Calculated properties

alpha-cristobalite SiO₂ (101) surface carrying 4.9 × 10¹⁴ single silanols/cm², band of the torsion of CH3 bonded to C (one mode per cell) at the reacting site after the step O-H* + Si(nPr)Cl3 → O-Si(nPr)Cl2* + HCl, cell area 1.6 nm² / rev-vdW-DF2 (remark: such values missed their lab check in r2SCAN+rVV10; the product may have lower forms; less sure, as it couples to atoms that were held) / harmonic wavenumber 263 cm-1
Si(100)-2×1 saturated with one NH₂ and one H per dimer (NH₂ groups aligned on one side of the row), band of the symmetric N-H stretch of NH2 bonded to Si (4 modes per cell) at the reacting site before the step N-H* + HfCl4 → N-HfCl3* + HCl, cell area 1.2 nm² / rev-vdW-DF2 / harmonic wavenumber (intensity-weighted mean) 3368 cm-1
monoclinic hafnia, C–Si complex (C_O–Si_Hf), charge -2, at a 4-fold site of O, C1 symmetry, local vibrational mode: the highest of 2, mainly a stretch of O-Si / PBEsol at r2SCAN's lattice (remark: its lab check passed, but had no case like this) / harmonic wavenumber 873 cm-1
bare (0001) surface of β-Si₃N₄, band of the twist of CH2 bonded to C and N (mixed with the wag of CH2 bonded to C and N; the higher in wavenumber of 2 such; 3 modes per cell) at the reacting site after the step Hf(NEtMe)4 → Hf(NEtMe)3* + NEtMe*, cell area 1.5 nm² / rev-vdW-DF2 (remark: such values missed their lab check in r2SCAN+rVV10; the product may have lower forms) / harmonic wavenumber (intensity-weighted mean) 1293 cm-1